Relaxed structures from a DFT study of Rh(CH2CHCH2)(CO)2 adsorbed on Rh(211) precovered with 7.5 O per nm²

They can include metastable forms and reference structures, such as a clean host or a free molecule. Learned potentials proposed many of the starting structures, and made any amorphous part.

A slab (C5H5O10Rh73), relaxed in rev-vdW-DF2 with the first 36 atoms held:
93
Lattice="10.4379 0 0 -2.0876 10.227 0 0 0 27.5" pbc="T T F"
Rh 9.394 0.852 6
Rh 7.307 2.557 6
Rh 5.219 4.261 6
Rh 3.131 5.966 6
Rh 1.044 7.67 6
Rh -1.044 9.375 6
Rh 3.479 0 6.778
Rh 1.392 1.704 6.778
Rh -0.696 3.409 6.778
Rh 7.654 5.114 6.778
Rh 5.567 6.818 6.778
Rh 3.479 8.523 6.778
Rh 5.915 0.852 7.556
Rh 3.827 2.557 7.556
Rh 1.74 4.261 7.556
Rh -0.348 5.966 7.556
Rh 8.002 7.67 7.556
Rh 5.915 9.375 7.556
Rh 0 0 8.334
Rh 8.35 1.704 8.334
Rh 6.263 3.409 8.334
Rh 4.175 5.114 8.334
Rh 2.088 6.818 8.334
Rh 0 8.523 8.334
Rh 2.436 0.852 9.112
Rh 0.348 2.557 9.112
Rh 8.698 4.261 9.112
Rh 6.611 5.966 9.112
Rh 4.523 7.67 9.112
Rh 2.436 9.375 9.112
Rh 6.959 0 9.89
Rh 4.871 1.704 9.89
Rh 2.783 3.409 9.89
Rh 0.696 5.114 9.89
Rh -1.392 6.818 9.89
Rh 6.959 8.523 9.89
Rh 9.386 0.853 10.64
Rh 5.215 4.258 10.629
Rh 3.119 5.965 10.646
Rh -1.044 9.373 10.628
Rh 7.307 2.539 10.65
Rh 1.043 7.66 10.663
Rh 9.736 3.402 11.406
Rh 7.652 5.092 11.427
Rh 5.554 6.821 11.422
Rh 3.478 8.523 11.394
Rh 1.389 10.224 11.386
Rh 1.385 1.701 11.454
Rh 5.883 0.843 12.247
Rh 3.831 2.56 12.186
Rh 1.752 4.256 12.194
Rh -0.362 5.956 12.192
Rh 8.005 7.678 12.192
Rh 5.929 9.373 12.185
Rh 10.425 0.005 12.951
Rh 8.304 1.651 13.049
Rh 6.241 3.419 12.968
Rh 4.201 5.095 12.996
Rh 2.052 6.73 13.048
Rh -0.024 8.481 13.003
Rh 6.602 5.963 13.705
Rh 2.424 0.872 13.79
Rh 0.372 2.492 13.82
Rh 8.615 4.223 13.812
Rh 4.532 7.62 13.764
Rh 2.432 9.347 13.838
Rh 6.915 0.036 14.538
Rh 4.984 1.766 14.595
Rh 0.683 5.138 14.57
Rh -1.406 6.887 14.627
Rh 6.99 8.597 14.577
O 0.62 9.34 14.646
O 9.011 2.455 14.685
Rh 2.882 3.554 14.687
O 2.758 7.547 14.68
O 3.215 1.718 15.44
Rh 5.484 4.307 15.422
O 5.257 8.546 15.427
O 1.063 3.438 15.467
O 9.341 5.203 15.458
O 8.603 8.485 15.515
C 3.673 4.685 16.148
C 6.258 5.745 16.345
C 6.968 0.863 16.484
H 7.971 1.311 16.504
C 5.874 1.797 16.702
O 3.215 5.299 17.039
H 4.954 1.376 17.124
C 6.175 3.166 17.088
O 6.655 6.477 17.146
H 4.795 10.165 17.07
H 7.247 3.391 17.168
H 5.6 3.535 17.945

A slab (C5H5O10Rh73), relaxed in rev-vdW-DF2 with the first 36 atoms held:
93
Lattice="10.4379 0 0 -2.0876 10.227 0 0 0 27.5" pbc="T T F"
Rh 9.394 0.852 6
Rh 7.307 2.557 6
Rh 5.219 4.261 6
Rh 3.131 5.966 6
Rh 1.044 7.67 6
Rh -1.044 9.375 6
Rh 3.479 0 6.778
Rh 1.392 1.704 6.778
Rh -0.696 3.409 6.778
Rh 7.654 5.114 6.778
Rh 5.567 6.818 6.778
Rh 3.479 8.523 6.778
Rh 5.915 0.852 7.556
Rh 3.827 2.557 7.556
Rh 1.74 4.261 7.556
Rh -0.348 5.966 7.556
Rh 8.002 7.67 7.556
Rh 5.915 9.375 7.556
Rh 0 0 8.334
Rh 8.35 1.704 8.334
Rh 6.263 3.409 8.334
Rh 4.175 5.114 8.334
Rh 2.088 6.818 8.334
Rh 0 8.523 8.334
Rh 2.436 0.852 9.112
Rh 0.348 2.557 9.112
Rh 8.698 4.261 9.112
Rh 6.611 5.966 9.112
Rh 4.523 7.67 9.112
Rh 2.436 9.375 9.112
Rh 6.959 0 9.89
Rh 4.871 1.704 9.89
Rh 2.783 3.409 9.89
Rh 0.696 5.114 9.89
Rh -1.392 6.818 9.89
Rh 6.959 8.523 9.89
Rh 7.308 2.555 10.644
Rh -1.048 9.371 10.62
Rh 9.398 0.833 10.657
Rh 5.22 4.262 10.653
Rh 3.124 5.959 10.656
Rh 1.032 7.668 10.66
Rh 1.378 1.698 11.42
Rh 9.727 3.399 11.417
Rh 7.642 5.106 11.435
Rh 5.561 6.81 11.397
Rh 3.479 8.522 11.386
Rh 1.397 10.218 11.42
Rh 5.921 0.864 12.19
Rh 3.837 2.544 12.188
Rh 1.727 4.264 12.173
Rh -0.357 5.969 12.204
Rh 7.99 7.649 12.189
Rh 5.892 9.361 12.212
Rh 10.397 0.006 13.045
Rh 8.374 1.693 12.998
Rh 6.292 3.373 13.01
Rh 4.121 5.02 13.045
Rh 2.054 6.787 12.992
Rh -0.022 8.539 13.004
Rh 0.302 2.555 13.73
Rh 2.45 0.826 13.807
Rh 8.677 4.251 13.848
Rh 6.595 5.905 13.776
Rh 4.515 7.631 13.845
Rh 2.463 9.393 13.785
Rh 2.732 3.389 14.55
Rh 6.936 8.534 14.495
O -0.864 9.63 14.479
Rh 0.742 5.183 14.636
Rh -1.389 6.831 14.592
O 2.694 7.63 14.642
Rh 5.004 10.217 14.577
Rh 4.893 1.817 14.662
O 4.821 5.832 14.678
Rh 7.433 2.5 15.415
O 0.928 3.422 15.414
O 5.327 0.016 15.452
O 3.085 1.7 15.496
O 0.235 6.75 15.514
O 7.31 6.866 15.452
C 8.48 4.083 15.903
C 5.65 3.099 16.047
H 7.009 9.297 16.427
C 6.083 9.924 16.418
H 9.544 1.387 16.707
C 8.501 1.069 16.808
O 5.166 3.808 16.847
O 8.862 4.66 16.853
H 5.306 9.437 17.021
C 7.6 1.877 17.523
H 6.651 1.444 17.85
H 7.96 2.73 18.097

A slab (C5H5O10Rh73), relaxed in rev-vdW-DF2 with the first 36 atoms held:
93
Lattice="10.4379 0 0 -2.0876 10.227 0 0 0 27.5" pbc="T T F"
Rh 9.394 0.852 6
Rh 7.307 2.557 6
Rh 5.219 4.261 6
Rh 3.131 5.966 6
Rh 1.044 7.67 6
Rh -1.044 9.375 6
Rh 3.479 0 6.778
Rh 1.392 1.704 6.778
Rh -0.696 3.409 6.778
Rh 7.654 5.114 6.778
Rh 5.567 6.818 6.778
Rh 3.479 8.523 6.778
Rh 5.915 0.852 7.556
Rh 3.827 2.557 7.556
Rh 1.74 4.261 7.556
Rh -0.348 5.966 7.556
Rh 8.002 7.67 7.556
Rh 5.915 9.375 7.556
Rh 0 0 8.334
Rh 8.35 1.704 8.334
Rh 6.263 3.409 8.334
Rh 4.175 5.114 8.334
Rh 2.088 6.818 8.334
Rh 0 8.523 8.334
Rh 2.436 0.852 9.112
Rh 0.348 2.557 9.112
Rh 8.698 4.261 9.112
Rh 6.611 5.966 9.112
Rh 4.523 7.67 9.112
Rh 2.436 9.375 9.112
Rh 6.959 0 9.89
Rh 4.871 1.704 9.89
Rh 2.783 3.409 9.89
Rh 0.696 5.114 9.89
Rh -1.392 6.818 9.89
Rh 6.959 8.523 9.89
Rh 9.388 0.848 10.623
Rh 5.22 4.261 10.633
Rh 3.128 5.973 10.638
Rh 7.311 2.535 10.659
Rh 1.036 7.664 10.656
Rh -1.053 9.373 10.656
Rh 3.477 -0.001 11.387
Rh 1.395 1.699 11.412
Rh 9.727 3.396 11.429
Rh 7.64 5.107 11.416
Rh 5.552 6.816 11.434
Rh 3.474 8.521 11.394
Rh 5.89 0.838 12.236
Rh 3.832 2.566 12.196
Rh 1.748 4.25 12.191
Rh -0.362 5.965 12.176
Rh 7.995 7.676 12.206
Rh 5.909 9.358 12.186
Rh 10.417 0.019 12.999
Rh 6.287 3.398 12.969
Rh 4.191 5.088 12.978
Rh 2.034 6.721 13.042
Rh -0.039 8.492 12.994
Rh 8.294 1.696 13.078
Rh 8.637 4.254 13.742
Rh 2.458 0.867 13.785
Rh 0.378 2.542 13.806
Rh 6.58 5.97 13.811
Rh 4.504 7.616 13.774
Rh 2.415 9.325 13.835
Rh 6.886 0.035 14.546
O 9.609 1.113 14.476
Rh 0.642 5.104 14.548
Rh 4.957 1.725 14.572
Rh -1.363 6.886 14.629
Rh 6.936 8.548 14.587
O 0.596 9.332 14.648
Rh 2.836 3.549 14.688
O 2.728 7.527 14.68
Rh 5.428 4.204 15.342
O 3.201 1.721 15.45
O 9.271 5.128 15.412
O 1.017 3.428 15.492
O 8.551 8.44 15.524
O 5.199 8.544 15.455
C 6.35 5.771 15.989
C 3.693 4.706 16.133
C 7.039 0.964 16.446
H 8.027 1.444 16.406
C 5.933 1.864 16.731
O 6.711 6.397 16.905
O 3.25 5.359 17.003
H 7.022 0.051 17.058
H 5.021 1.412 17.14
C 6.182 3.24 17.09
H 7.239 3.525 17.156
H 5.574 3.635 17.911

A slab (C5H5O10Rh73), relaxed in rev-vdW-DF2 with the first 36 atoms held:
93
Lattice="10.4379 0 0 -2.0876 10.227 0 0 0 27.5" pbc="T T F"
Rh 9.394 0.852 6
Rh 7.307 2.557 6
Rh 5.219 4.261 6
Rh 3.131 5.966 6
Rh 1.044 7.67 6
Rh -1.044 9.375 6
Rh 3.479 0 6.778
Rh 1.392 1.704 6.778
Rh -0.696 3.409 6.778
Rh 7.654 5.114 6.778
Rh 5.567 6.818 6.778
Rh 3.479 8.523 6.778
Rh 5.915 0.852 7.556
Rh 3.827 2.557 7.556
Rh 1.74 4.261 7.556
Rh -0.348 5.966 7.556
Rh 8.002 7.67 7.556
Rh 5.915 9.375 7.556
Rh 0 0 8.334
Rh 8.35 1.704 8.334
Rh 6.263 3.409 8.334
Rh 4.175 5.114 8.334
Rh 2.088 6.818 8.334
Rh 0 8.523 8.334
Rh 2.436 0.852 9.112
Rh 0.348 2.557 9.112
Rh 8.698 4.261 9.112
Rh 6.611 5.966 9.112
Rh 4.523 7.67 9.112
Rh 2.436 9.375 9.112
Rh 6.959 0 9.89
Rh 4.871 1.704 9.89
Rh 2.783 3.409 9.89
Rh 0.696 5.114 9.89
Rh -1.392 6.818 9.89
Rh 6.959 8.523 9.89
Rh 9.394 0.859 10.647
Rh 7.31 2.548 10.641
Rh 5.216 4.258 10.636
Rh 3.127 5.959 10.645
Rh -1.04 9.373 10.644
Rh 1.044 7.663 10.653
Rh 3.479 0.001 11.384
Rh 1.385 1.708 11.409
Rh 9.74 3.408 11.409
Rh 7.645 5.098 11.438
Rh 5.565 6.811 11.432
Rh 3.48 8.505 11.389
Rh 5.881 0.83 12.211
Rh 3.799 2.549 12.239
Rh 1.742 4.249 12.188
Rh -0.358 5.96 12.187
Rh 7.997 7.657 12.196
Rh 5.926 9.372 12.184
Rh 6.251 3.398 12.947
Rh 8.316 1.679 13.007
Rh 4.213 5.102 12.984
Rh 2.062 6.729 13.034
Rh -0.003 8.464 13.003
Rh 8.32 10.2 12.992
Rh 8.645 4.247 13.777
Rh 4.539 7.62 13.767
Rh 2.468 9.349 13.823
Rh 2.505 0.872 13.858
Rh 6.575 5.945 13.876
Rh 0.341 2.549 14.046
Rh 6.954 0.036 14.471
Rh 4.954 1.685 14.527
O 0.7 0.732 14.639
Rh 2.862 3.509 14.575
Rh 0.701 5.151 14.583
Rh -1.376 6.874 14.601
Rh 6.999 8.567 14.611
O 8.866 2.486 14.706
O 2.771 7.543 14.67
O 0.695 9.306 14.654
Rh 5.416 4.119 15.412
O 5.255 8.631 15.438
O 9.362 5.201 15.466
O 1.186 3.517 15.597
O 8.58 8.387 15.594
C 6.342 5.796 15.923
C 3.644 4.691 16.03
C 5.479 1.107 16.496
H 6.513 0.714 16.589
H 4.731 0.366 16.8
H 7.394 3.072 16.927
O 3.197 5.376 16.875
O 6.621 6.421 16.874
C 5.328 2.434 17.061
C 6.377 3.367 17.207
H 4.378 2.642 17.561
H 6.298 4.133 17.979

A slab (C5H5O10Rh73), relaxed in rev-vdW-DF2 with the first 36 atoms held:
93
Lattice="10.4379 0 0 -2.0876 10.227 0 0 0 27.5" pbc="T T F"
Rh 9.394 0.852 6
Rh 7.307 2.557 6
Rh 5.219 4.261 6
Rh 3.131 5.966 6
Rh 1.044 7.67 6
Rh -1.044 9.375 6
Rh 3.479 0 6.778
Rh 1.392 1.704 6.778
Rh -0.696 3.409 6.778
Rh 7.654 5.114 6.778
Rh 5.567 6.818 6.778
Rh 3.479 8.523 6.778
Rh 5.915 0.852 7.556
Rh 3.827 2.557 7.556
Rh 1.74 4.261 7.556
Rh -0.348 5.966 7.556
Rh 8.002 7.67 7.556
Rh 5.915 9.375 7.556
Rh 0 0 8.334
Rh 8.35 1.704 8.334
Rh 6.263 3.409 8.334
Rh 4.175 5.114 8.334
Rh 2.088 6.818 8.334
Rh 0 8.523 8.334
Rh 2.436 0.852 9.112
Rh 0.348 2.557 9.112
Rh 8.698 4.261 9.112
Rh 6.611 5.966 9.112
Rh 4.523 7.67 9.112
Rh 2.436 9.375 9.112
Rh 6.959 0 9.89
Rh 4.871 1.704 9.89
Rh 2.783 3.409 9.89
Rh 0.696 5.114 9.89
Rh -1.392 6.818 9.89
Rh 6.959 8.523 9.89
Rh 7.306 2.543 10.646
Rh 5.218 4.26 10.628
Rh 3.12 5.964 10.633
Rh 1.045 7.665 10.649
Rh -1.042 9.377 10.638
Rh 9.387 0.856 10.653
Rh 3.47 -0.001 11.403
Rh 1.393 1.704 11.395
Rh 9.732 3.406 11.4
Rh 7.642 5.098 11.443
Rh 5.555 6.807 11.436
Rh 3.482 8.52 11.384
Rh 5.878 0.842 12.242
Rh 3.827 2.542 12.195
Rh 1.736 4.229 12.223
Rh -0.363 5.966 12.173
Rh 8 7.665 12.205
Rh 5.921 9.373 12.181
Rh 8.286 1.67 13.043
Rh 6.251 3.409 12.973
Rh 4.19 5.094 12.961
Rh 2.068 6.747 13.001
Rh -0.014 8.47 13.002
Rh 8.302 10.207 12.989
Rh 0.366 2.604 13.844
Rh 8.651 4.28 13.788
Rh 6.577 5.954 13.838
Rh 4.535 7.628 13.756
Rh 2.465 9.351 13.831
Rh 2.441 0.853 13.948
Rh 6.927 0.055 14.544
Rh 0.749 5.125 14.492
O 0.599 0.821 14.633
Rh 4.957 1.729 14.601
Rh 2.793 3.556 14.621
Rh -1.378 6.853 14.617
Rh 6.978 8.569 14.604
O 8.967 2.544 14.673
O 2.766 7.532 14.657
O 0.685 9.267 14.651
Rh 5.31 4.247 15.331
O 5.238 8.565 15.433
O 3.198 1.839 15.526
O -0.912 5.185 15.479
O 8.574 8.397 15.558
C 6.311 5.783 15.971
C 3.554 4.749 16.1
C 6.967 0.936 16.48
H 7.964 1.397 16.475
C 5.87 1.859 16.725
O 3.089 5.415 16.948
O 6.686 6.371 16.909
C 6.133 3.25 17.034
H 6.903 0.015 17.074
H 7.194 3.526 17.061
H 4.962 1.432 17.165
H 5.56 3.658 17.875

A slab (C5H5O10Rh73), relaxed in rev-vdW-DF2 with the first 36 atoms held:
93
Lattice="10.4379 0 0 -2.0876 10.227 0 0 0 27.5" pbc="T T F"
Rh 9.394 0.852 6
Rh 7.307 2.557 6
Rh 5.219 4.261 6
Rh 3.131 5.966 6
Rh 1.044 7.67 6
Rh -1.044 9.375 6
Rh 3.479 0 6.778
Rh 1.392 1.704 6.778
Rh -0.696 3.409 6.778
Rh 7.654 5.114 6.778
Rh 5.567 6.818 6.778
Rh 3.479 8.523 6.778
Rh 5.915 0.852 7.556
Rh 3.827 2.557 7.556
Rh 1.74 4.261 7.556
Rh -0.348 5.966 7.556
Rh 8.002 7.67 7.556
Rh 5.915 9.375 7.556
Rh 0 0 8.334
Rh 8.35 1.704 8.334
Rh 6.263 3.409 8.334
Rh 4.175 5.114 8.334
Rh 2.088 6.818 8.334
Rh 0 8.523 8.334
Rh 2.436 0.852 9.112
Rh 0.348 2.557 9.112
Rh 8.698 4.261 9.112
Rh 6.611 5.966 9.112
Rh 4.523 7.67 9.112
Rh 2.436 9.375 9.112
Rh 6.959 0 9.89
Rh 4.871 1.704 9.89
Rh 2.783 3.409 9.89
Rh 0.696 5.114 9.89
Rh -1.392 6.818 9.89
Rh 6.959 8.523 9.89
Rh 7.289 2.554 10.628
Rh 1.026 7.667 10.629
Rh 9.366 0.847 10.678
Rh 5.195 4.277 10.666
Rh 3.102 5.96 10.679
Rh -1.068 9.392 10.665
Rh 9.735 3.39 11.391
Rh 7.663 5.099 11.43
Rh 3.472 8.504 11.386
Rh 1.4 10.213 11.432
Rh 1.363 1.678 11.456
Rh 5.541 6.791 11.454
Rh 5.919 0.855 12.154
Rh 3.845 2.551 12.171
Rh 1.758 4.228 12.158
Rh -0.346 5.967 12.157
Rh 8.021 7.663 12.169
Rh 5.934 9.341 12.156
Rh 6.238 3.465 12.938
Rh -0.027 8.579 12.938
Rh 8.26 1.781 13.016
Rh 1.999 6.898 13.017
Rh 10.389 0.036 13.112
Rh 4.126 5.145 13.113
Rh 2.45 0.788 13.727
Rh 0.385 2.554 13.748
Rh 6.63 5.9 13.728
Rh 4.558 7.665 13.736
Rh 2.509 9.39 13.739
Rh 8.776 4.272 13.758
Rh 5.163 1.728 14.63
Rh 0.888 4.986 14.615
Rh -1.105 6.846 14.633
Rh 5.079 10.109 14.602
Rh 2.996 3.248 14.661
Rh 7.16 8.366 14.653
O 9.246 0.024 14.848
O 7.098 1.881 14.769
O 0.839 6.985 14.77
O 2.977 5.137 14.853
O -0.43 3.625 15.205
O 3.73 8.743 15.215
O 3.332 1.462 15.351
O 7.502 6.587 15.353
H 4.503 6.562 16.523
O -0.043 9.005 17.199
H 2.28 5.852 17.276
C 1.098 8.898 17.306
C 4.177 6.85 17.529
Rh 2.961 8.686 17.572
H 5.844 8.202 17.799
C 5.468 0.283 17.858
C 2.874 6.497 17.924
O 5.694 1.382 18.12
C 4.905 7.84 18.222
H 2.587 6.52 18.98
H 4.798 7.95 19.305

A slab (C5H5O10Rh73), relaxed in rev-vdW-DF2 with the first 36 atoms held:
93
Lattice="10.4379 0 0 -2.0876 10.227 0 0 0 27.5" pbc="T T F"
Rh 9.394 0.852 6
Rh 7.307 2.557 6
Rh 5.219 4.261 6
Rh 3.131 5.966 6
Rh 1.044 7.67 6
Rh -1.044 9.375 6
Rh 3.479 0 6.778
Rh 1.392 1.704 6.778
Rh -0.696 3.409 6.778
Rh 7.654 5.114 6.778
Rh 5.567 6.818 6.778
Rh 3.479 8.523 6.778
Rh 5.915 0.852 7.556
Rh 3.827 2.557 7.556
Rh 1.74 4.261 7.556
Rh -0.348 5.966 7.556
Rh 8.002 7.67 7.556
Rh 5.915 9.375 7.556
Rh 0 0 8.334
Rh 8.35 1.704 8.334
Rh 6.263 3.409 8.334
Rh 4.175 5.114 8.334
Rh 2.088 6.818 8.334
Rh 0 8.523 8.334
Rh 2.436 0.852 9.112
Rh 0.348 2.557 9.112
Rh 8.698 4.261 9.112
Rh 6.611 5.966 9.112
Rh 4.523 7.67 9.112
Rh 2.436 9.375 9.112
Rh 6.959 0 9.89
Rh 4.871 1.704 9.89
Rh 2.783 3.409 9.89
Rh 0.696 5.114 9.89
Rh -1.392 6.818 9.89
Rh 6.959 8.523 9.89
Rh 9.401 0.841 10.637
Rh 7.305 2.558 10.641
Rh 3.132 5.953 10.632
Rh 1.043 7.668 10.625
Rh 5.213 4.254 10.661
Rh -1.046 9.38 10.655
Rh 3.474 0.005 11.418
Rh 1.397 1.707 11.409
Rh 9.735 3.399 11.435
Rh 7.636 5.108 11.445
Rh 5.571 6.812 11.379
Rh 3.462 8.522 11.433
Rh 5.913 0.862 12.187
Rh 3.838 2.549 12.197
Rh 1.727 4.26 12.192
Rh -0.353 5.951 12.189
Rh 8.007 7.664 12.188
Rh 5.899 9.368 12.197
Rh 2.102 6.793 12.932
Rh 8.332 1.703 12.968
Rh 6.28 3.384 13.025
Rh 4.139 5.053 13.047
Rh -0.019 8.48 12.979
Rh 8.314 10.202 13.006
Rh 4.509 7.645 13.72
Rh 0.297 2.535 13.769
Rh 6.583 5.906 13.802
Rh 2.514 9.314 13.822
Rh 8.692 4.264 13.854
Rh 2.411 0.791 14.064
Rh 6.969 8.545 14.486
Rh 2.817 3.441 14.557
Rh 0.797 5.285 14.619
Rh -1.363 6.849 14.603
O 0.727 9.178 14.638
Rh 4.995 10.191 14.561
O 0.503 0.779 14.711
Rh 4.931 1.782 14.672
O 4.755 5.962 14.69
Rh 7.473 2.482 15.4
O 1.025 3.562 15.388
O 7.325 6.872 15.438
O 3.263 10.165 15.485
O 3.187 1.822 15.605
O 0.245 6.773 15.578
C 8.535 4.06 15.902
C 5.702 3.119 15.996
H 6.975 9.262 16.433
C 6.056 9.898 16.421
H 9.535 1.335 16.723
C 8.486 1.036 16.816
O 5.218 3.86 16.768
O 8.923 4.624 16.857
H 5.264 9.416 17.009
C 7.585 1.862 17.51
H 6.623 1.447 17.822
H 7.949 2.712 18.087

A slab (O8Rh72), relaxed in rev-vdW-DF2 with the first 36 atoms held:
80
Lattice="10.4379 0 0 -2.0876 10.227 0 0 0 27.5" pbc="T T F"
Rh 9.394 0.852 6
Rh 7.307 2.557 6
Rh 5.219 4.261 6
Rh 3.131 5.966 6
Rh 1.044 7.67 6
Rh -1.044 9.375 6
Rh 3.479 0 6.778
Rh 1.392 1.704 6.778
Rh -0.696 3.409 6.778
Rh 7.654 5.114 6.778
Rh 5.567 6.818 6.778
Rh 3.479 8.523 6.778
Rh 5.915 0.852 7.556
Rh 3.827 2.557 7.556
Rh 1.74 4.261 7.556
Rh -0.348 5.966 7.556
Rh 8.002 7.67 7.556
Rh 5.915 9.375 7.556
Rh 0 0 8.334
Rh 8.35 1.704 8.334
Rh 6.263 3.409 8.334
Rh 4.175 5.114 8.334
Rh 2.088 6.818 8.334
Rh 0 8.523 8.334
Rh 2.436 0.852 9.112
Rh 0.348 2.557 9.112
Rh 8.698 4.261 9.112
Rh 6.611 5.966 9.112
Rh 4.523 7.67 9.112
Rh 2.436 9.375 9.112
Rh 6.959 0 9.89
Rh 4.871 1.704 9.89
Rh 2.783 3.409 9.89
Rh 0.696 5.114 9.89
Rh -1.392 6.818 9.89
Rh 6.959 8.523 9.89
Rh 9.394 0.846 10.644
Rh 7.308 2.557 10.619
Rh 3.125 5.954 10.644
Rh 1.036 7.663 10.635
Rh 5.212 4.256 10.65
Rh -1.049 9.379 10.658
Rh 1.394 1.702 11.41
Rh 9.74 3.394 11.424
Rh 7.633 5.115 11.422
Rh 5.573 6.807 11.378
Rh 3.456 8.511 11.437
Rh 1.379 10.226 11.421
Rh 5.912 0.866 12.152
Rh 3.828 2.545 12.193
Rh 1.729 4.262 12.199
Rh -0.354 5.956 12.197
Rh 8.019 7.659 12.183
Rh 5.899 9.353 12.177
Rh 8.319 1.723 13
Rh 6.278 3.386 13.015
Rh 2.09 6.801 12.957
Rh -0.025 8.486 13.003
Rh 8.313 10.196 13.02
Rh 4.141 5.059 13.052
Rh 8.647 4.219 13.675
Rh 4.526 7.651 13.724
Rh 0.278 2.543 13.781
Rh 6.593 5.879 13.834
Rh 2.525 9.336 13.861
Rh 2.442 0.83 14.151
Rh 7.082 0.004 14.444
Rh 4.981 1.788 14.531
Rh 6.925 8.577 14.484
Rh 2.825 3.453 14.555
Rh 0.718 5.209 14.627
Rh 9.036 6.796 14.635
O 0.739 9.193 14.648
O 0.521 0.784 14.706
O 4.764 5.96 14.695
O 1.028 3.518 15.422
O 5.481 0.078 15.486
O 0.243 6.748 15.549
O 7.295 6.95 15.466
O 3.353 1.901 15.613
